With PET-OMAD-S (machine-learned potential), we obtain for the (010) surface of NbWGe2Si2 in Cm (9.8 Å film) a surface energy γ of 2.32 J m⁻².
With PET-OMAD-S (machine-learned potential), we obtain for rhombohedral ordered In$_{0.25}$Ga$_{0.25}$Al$_{0.5}$P in R3m, no. 160 an elastic constant C$_{44}$ of 32.72 GPa.
With HSE06@PBE, we obtain for trigonal MgHgZnTe$_{3}$(11-20) surface in P3m1, no. 156 (4.5 Å film) a calculated band gap of 2.79 eV.
With GGA-PBE, we obtain for the (100) surface of CoNiSi2 in Pmn21 (7.9 Å film) an E$_{vac}$ − E$_{F}$ of 4.62 eV.